DFT results

Q: What does LAK on r²SCAN geometries give for an O atom (bonded to 2 In and 1 Ga; 2.82 Å from the defect) at an O vacancy (charge 0; the missing O was bonded to 2 In and 1 Ga; nearest metals In at 1.5 Å, In at 2.0 Å, Ga at 2.9 Å, Ga at 3.2 Å and In at 3.2 Å) in InGaZnO₄ (amorphous, low density, 5.53 g/cm³) (remark: such values missed their lab check; a learned potential made the glass)?
A: The ¹⁷O NMR quadrupolar coupling parameter C_Q is 4.00 MHz.